{"formula": "a-InGaZnO₄", "case": "O atom (neighbours Ga at 1.88 Å (which has 5 O), Zn at 1.92 Å (4 O), Zn at 1.95 Å (4 O); 3.46 Å from the defect) at an O vacancy (charge +1; the missing O was bonded to 1 Ga and 2 Zn; nearest metals Zn at 1.8 Å, Zn at 2.6 Å, Ga at 3.5 Å, Zn at 3.6 Å and Zn at 3.6 Å)", "xc": "HSE06 on r2SCAN geometries", "remark": "not checked against measurements; a learned potential made the glass; it may ionize in a larger cell; this form is never the stable one in HSE06", "¹⁷O isotropic hyperfine coupling constant [MHz]": -74.0, "smallest-magnitude principal component of the oxygen-17 hyperfine interaction [MHz]": -61.0, "principal ¹⁷O HFCC (middle in magnitude) [MHz]": -61.0, "¹⁷O hyperfine principal value (largest in magnitude) [MHz]": -100}
{"formula": "initially clean Cu(111) with 6.1 H atoms added per nm²", "case": "recoil ejection of H from the surface, kick along the outward normal to the H atom, which has 3 H-Cu bonds to the surface and is outermost, 0.66 nm² cell at 0 K, one trajectory after a recoil of 2.816 eV", "xc": "r2SCAN molecular dynamics", "height gained by the hydrogen atom after 2.39 fs [angstrom]": 0.54, "height gained by the hydrogen atom after 5.28 fs [angstrom]": 1.06, "height gained by the hydrogen atom after 9.55 fs [angstrom]": 1.58, "height gained by the hydrogen atom after 14.9 fs [angstrom]": 2.01}
{"formula": "AlSb", "sg": "F-43m", "case": "Te on Sb's site, charge +1, no free-carrier scattering, 1e20 defects/cm³", "xc": "PBEsol (partly with r2SCAN force constants) + T-matrix and Boltzmann transport", "remark": "the same calculation in r2SCAN missed its lab check on dopants that give free carriers", "average phonon-defect relaxation rate 1/τ at 0.5 THz, mass mismatch only [ns⁻¹]": 0.00020, "average phonon-defect relaxation rate 1/τ at 1 THz, mass mismatch only [ns⁻¹]": 0.0046, "average phonon-defect relaxation rate 1/τ at 1.5 THz, mass mismatch only [ns⁻¹]": 0.075, "average phonon-defect relaxation rate 1/τ at 2 THz, mass mismatch only [ns⁻¹]": 0.24, "average phonon-defect relaxation rate 1/τ at 3 THz, mass mismatch only [ns⁻¹]": 0.12}
{"formula": "silicon-I", "case": "defect pair of a substitutional Se impurity and a substitutional Se impurity, charge +2", "xc": "r2SCAN", "remark": "such values missed their lab check; one k-point can split like atoms by about 0.3 eV; the frozen core may make Si's shifts 10 to 20% too large", "initial-state Si 2p core-level binding-energy shift relative to the perfect crystal, averaged over 5 atoms 3.1 Å from the defect center [eV]": 1.27, "initial-state Si 2p core-level binding energy shift relative to the pristine crystal for an atom 3.2 Å from the defect center [eV]": 1.27, "initial-state Si 2p core-level binding-energy shift relative to the perfect crystal, averaged over 4 atoms 4.0 Å from the defect center [eV]": 0.64, "initial-state Si 2p core-level binding-energy shift relative to the perfect crystal, averaged over 6 atoms 5.0 Å from the defect center [eV]": 0.44}
{"formula": "a-SiO₂ with a surface OH coverage of 4.1 per nm²", "case": "reaction [C2H2N3]* + Ru(tmm)(CO)3 → [C2H2N3]Ru(tmm)(CO)2* + CO (Ru(tmm)(CO)3 = tricarbonyl(trimethylenemethane)ruthenium) at a full inhibitor layer of 1,2,4-triazole (bound by triazole + OH* → C2H2N3* + H2O; 3.4 per nm²), 1.45 nm² cell, gas at 10 Pa", "xc": "transition-state theory on ωB97M-V//r2SCAN+rVV10", "remark": "not checked against measurements; an unconfirmed saddle; one patch of a glass that a learned potential made; the slab has a lower form; with estimated vibrations", "log10 of net reaction events per site per second at 150 °C, disregarding competing reactions": -15.9, "log10 of net reaction events per site per second at 250 °C, disregarding competing reactions": -13.2, "log10 of net reaction events per site per second at 350 °C, disregarding competing reactions": -11.4}
{"formula": "cyclo[CH(SiI₃)CHCHCHCH]* -> cyclo[CH(SiI₂)CHCHCHCH]* + I* on Si-terminated TaSi₂(101̄2)", "xc": "RPBE//rev-vdW-DF2", "remark": "the reactant is unbound in this method, so this means little", "E_a from the adsorbed reactant [eV]": 1.28}
{"formula": "bare Ru(0001) slab", "case": "reaction [C2H5S]* + HfCp(NMe2)3 → NMe2* + [C2H5S]Hf(C5H5)(NMe2)2 (HfCp(NMe2)3 = (cyclopentadienyl)tris(dimethylamido)hafnium) at a full inhibitor layer of ethanethiol (bound by EtSH → C2H5S* + ½ H2; 6.3 per nm²), less one molecule per cell,, 1.57 nm² cell", "xc": "rev-vdW-DF2//r2SCAN+rVV10", "remark": "not checked against measurements; from a constrained structure, not a true saddle", "ΔE‡ relative to the separated reactants [eV]": 4.04, "activation energy E_a referenced to the adsorbed state [eV]": 4.63}
{"formula": "the reaction Ti(CH3CH(CH3)O)N* + H* → TiN* + CH3CH(CH3)OH* on N/Ti-terminated TiN(100)", "xc": "harmonic transition-state theory on RPBE//rev-vdW-DF2", "remark": "the saddle is only one stage's, and another may be higher; DFT didn't follow the whole path", "log10 k_fwd (s⁻¹ per site, unit coverages) at 200 °C": -4.5, "log10 k_fwd (s⁻¹ per site, unit coverages) at 300 °C": -1.3, "log10 k_fwd (s⁻¹ per site, unit coverages) at 400 °C": 1.0, "log10(k_rev/s⁻¹) at 300 °C, per site at unit coverages": 11.0}